Calculated properties

formula	case	method	remark	Ge 3d5/2 core-electron binding energy (CEBE) from the adsorbate-free substrate's vacuum level on a scale anchored to one measured line [eV]	XPS chemical shift of Ge 3d5/2 from the substrate component [eV]	initial-state part of BE(Ge 3d5/2) − BE(substrate Ge 3d5/2) [eV]	core-hole screening contribution to the Ge 3d5/2 BE shift relative to the substrate signal [eV]
bare (100)-oriented germanium surface with asymmetric dimers in a primitive (2×2) pattern	surface Ge atom (bonded to 3 Ge, and to N of the adsorbate; 0.7 Å below the adsorbate-free surface's top heavy atom) beside intact adsorbed aniline, adsorbate coverage of 0.78 per nm²	r²SCAN ΔSCF on r²SCAN+rVV10 geometries	a 3p hole stands in for the 3d one	34.20	0.41	0.30	0.11